With PBEsol Born charges, we obtain for the cell's unreacted Ge-H bonds (1, held in place) around the step SiH2Cl* → SiH* + HCl(g) (at two bonded surface atoms (Ge-SiH2Cl and Ge-H)) on H-terminated Si(110) (apart from the reaction site) (slab model with a cell area of 1.3 nm²) (remark: not checked against measurements; the product may have lower forms; rough, from few k-points) a summed IR stretch intensity (after the step, E ⊥ surface) of 10 km/mol.